Calculated properties

| Compound | Space group | System | Method | Density of electronic states g(E) within roughly 0.4 eV on either side of the Fermi level [states/eV per atom] |
|---|---|---|---|---|
| La-Zn-Sn compound LaZnSn | #194 | Ba-for-La substitution (site 1 of 2), substitution level 1/12 | DFT-PBEsol | 0.236 |
| Mg-Y-Sn compound MgY2Sn9 | #123 | - | MVS | 0.422 |
| Ca3Cu2O4Br2 | #139 | Cl-for-Br substitution, 25% Cl doping | rVV10 | 0.156 |
| Ag4Sn3Se8 | R-3m | neutral Ag-on-Sn antisite, 30-atom cell | DFT (LDA) | 0.347 |